First-principles data

amorphous Al₂O₃ surface bearing 7.2 OH groups per nm², reaction [C2H5O]* + HfCl4 → Cl* + [C2H5O]HfCl3 at a full inhibitor layer of ethanol (bound by EtOH + OH* → C2H5O* + H2O; 5.4 per nm²), 1.11 nm² cell / ωB97M-V//r2SCAN+rVV10 (remark: not checked against measurements; from a constrained structure, not a true saddle; one patch of a glass that a learned potential made; the slab has a lower form) / ΔETS (vs. separated reactants): -0.72 eV / reaction barrier from the adsorbed state: 0.46 eV
Al₃Ru₂ in No. 139 / rev-vdW-DF2 / cell volume per atom: 13.7 Å³ per atom
SiO2 on Si(110), O atom (bonded to 1 H at 0.97 Å and 2 Si at 1.74 to 1.87 Å; bonded to the added H; 1.0 Å into the amorphous SiO2 from the interface) at interstitial H (charge +1; 1.2 Å into the amorphous SiO2 from the interface) in a stack / HSE (remark: one small model of the interface) / net charge on O from ground-state IAO population analysis: -0.73 e
aqueous conversion of [Ce(HPO4)(H2O)8]⁺ (tricapped trigonal prismatic, doublet, ligand bound by 1 phosphoryl O, protonated at phosphoryl O) to [Ce(HPO4)(H2O)6]⁺ (capped trigonal prismatic, doublet, ligand bound by 1 phosphoryl O, protonated at phosphoryl O), balanced by liquid water; ligand, in any protonation state: phosphate / LC-ωPBE-D3(BJ)/SMD//B3LYP-D4 with no outer waters (remark: not checked against measurements) / standard-state Gibbs free energy change (25 °C): -1.1 kJ mol⁻¹
rutile GeO2 in P42/mnm, N on O's site, charge 0, spin 1/2, about C2v symmetry, nucleus: O with 3 Ge at 1.86 to 1.91 Å, 2.89 Å from the atom with the most spin, mean of 2 alike / HSE / ¹⁷O Fermi contact term: 2.63 MHz / b(¹⁷O) in A∥ = a + 2b: 0.25 MHz / ¹⁷O quadrupole coupling constant: 7.85 MHz / asymmetry of the EFG tensor: 0.17 / Voronoi atomic spin population ρ: -0.003 electrons / site-projected net spin of p character (PAW sphere): -0.003 electrons
metathesis reaction TaCl₅ + AlH(CH₃)₂ → TaHCl₄ + Al(CH₃)₂Cl in the gas phase / ωB97M-V//ωB97X-D3(BJ) (remark: not checked against measurements) / 298 K reaction enthalpy: -56.1 kJ mol⁻¹ / reaction Gibbs energy ΔrG at 100 °C and 1 bar: -61.7 kJ mol⁻¹ / reaction Gibbs energy ΔrG at 200 °C and 1 bar: -63.3 kJ mol⁻¹ / reaction Gibbs energy ΔrG at 300 °C and 1 bar: -64.8 kJ mol⁻¹ / reaction Gibbs energy ΔrG at 400 °C and 1 bar: -66.4 kJ mol⁻¹
amorphous indium gallium oxide with an atomic In:Ga ratio of 2:1, O atom (bonded to 3 In and 1 Ga; to 4 In and 1 Ga without the defect; 2.87 Å from the defect) at an O vacancy holding two H (charge +2; as one H on metal and a hydroxyl; the missing O was bonded to 4 In; nearest metals In at 2.1 Å, In at 2.2 Å, In at 2.3 Å, In at 2.6 Å and In at 3.6 Å) / LAK on r2SCAN geometries (remark: such values missed their lab check; a learned potential made the glass) / ¹⁷O quadrupole coupling constant (C_Q): 0.81 MHz
α-GeTe in No. 160, Sb substitutional on Ge, with the pure elements as reservoirs / r2SCAN+rVV10 with HSE06 band edges (remark: not checked against measurements) / formation energy ΔEf with the Fermi level at the center of the bandgap: 0.37 eV / most stable charge state with the Fermi level at midgap: 1 e
In-doped anatase TiO₂ with 2 In substituting for Ti and 1 oxygen vacancy per 8 formula units, lowest arrangement found, stress-free, space group P1 / r2SCAN+rVV10 (remark: not checked against measurements; the anatase cell is probably only metastable; the anatase cell is partly reconstructed) / fractional contribution of oxygen to the valence band edge: 0.93 / relative contribution of Ti orbitals to the CB edge: 0.95
breakdown of SiH₃CH₂CHCH₂ already adsorbed on Ni/Si-terminated NiSi(111) into CH₂CHCH₂* and SiH₃* / harmonic transition-state theory on r2SCAN+rVV10//rev-vdW-DF2 (remark: the same calculation in rev-vdW-DF2 missed its lab check on barriers; a much lower path may exist) / log10(k1/s⁻¹), forward step, T = 200 °C: -4.0 / log10(k1/s⁻¹), forward step, T = 300 °C: -0.9 / log10(k1/s⁻¹), forward step, T = 400 °C: 1.3 / log10(k_rev/s⁻¹) at 300 °C, per site at unit coverages: -11.4 / log10 of the reaction probability per incident gas molecule at 300 °C: -2.7
a-In–Ga–Zn–O with cation ratio In:Ga:Zn = 5:1:6, O atom (bonded to 2 In, 1 Ga and 1 Zn; to 1 In, 1 Ga and 1 Zn without the defect; 2.49 Å from the defect) at interstitial H (charge -1; as H on metal; nearest metals Ga at 1.6 Å, Ga at 2.4 Å, Zn at 2.4 Å, Zn at 2.9 Å and In at 3.2 Å) / LAK on r2SCAN geometries (remark: such values missed their lab check; a learned potential made the glass; usually not the lowest form at this charge) / ¹⁷O quadrupole coupling constant (C_Q): 3.00 MHz
bare (0001) face of ruthenium, reaction [C6H17N2Si]* + Hf(NEtMe)4 → NEtMe* + [C6H17N2Si]Hf(NEtMe)3* (Hf(NEtMe)4 = tetrakis(ethylmethylamido)hafnium) at a full inhibitor layer of bis(dimethylamino)dimethylsilane (bound by SiMe2(NMe2)2 → SiC6H17N2* + ½ H2; 1.9 per nm²), less one molecule per cell,, 1.57 nm² cell / rev-vdW-DF2//r2SCAN+rVV10 (remark: not checked against measurements; from a constrained structure, not a true saddle) / ΔETS (vs. separated reactants): 1.60 eV / reaction barrier from the adsorbed state: 2.77 eV
Sc₂BC₂ in No. 139, r2SCAN structure / PBEsol + Boltzmann transport with a constant relaxation time (remark: the same calculation in r2SCAN missed its lab check on Hall coefficients for a constant mean free path; a component's sign depends on the scattering that is assumed) / low-field ordinary Hall constant at 295 K for a field applied along the a direction (positive if hole-like): -0.350 ×10⁻¹⁰ m³/C / low-field ordinary Hall coefficient RH at 295 K for B ∥ c: 1.79 ×10⁻¹⁰ m³/C / orientationally averaged weak-field ordinary Hall coefficient at 295 K: 0.363 ×10⁻¹⁰ m³/C
β-Si3N4(0001) with 6.0 NH2 and 6.0 NH per nm², F atom (in F4H2MoN; bonded to Mo; accepting an H bond from N; one of 3 alike) of the adsorbed product of the step N-MoF5* + NH3 → N-MoF4(NH2)* + HF (earlier: MoF6 binds at N-H and loses F as HF), coverage 0.67 per nm² / PBEsol ΔSCF on r2SCAN+rVV10 geometries (remark: not checked against measurements; the product may have lower forms) / EB(F 1s) − EB(F 1s, F bonded to Mo in MoF₆ gas): -5.32 eV
monoclinic (P21/c) Hf0.5Zr0.5O2 with Gd on 6.25% of the cation sites and compensating vacancies on 1.56% of the O sites, clamped to the polar phase's (001) plane at 0% biaxial strain, in its own lowest orientation, one quasi-random Hf15Zr15Gd2O63 cell / r²SCAN (remark: not checked against measurements) / relative energy with respect to the ferroelectric Pca2_1 film: -31.8 meV per formula unit
Hf₀.₅Zr₀.₅O₂:Ga,Sc (antipolar Pbca, Ga = 6.25% of cations, Sc = 6.25% of cations, compensating V_O = 3.12% of O sites), stress-free, one quasi-random Hf14Zr14Ga2Sc2O62 cell / r2SCAN+rVV10 / effective coordination number of gallium: 5.5 / average bond length of Ga: 1.991 Å / effective coordination number of hafnium: 6.7 / average bond length of Hf: 2.124 Å / effective coordination number of zirconium: 6.6 / average bond length of Zr: 2.137 Å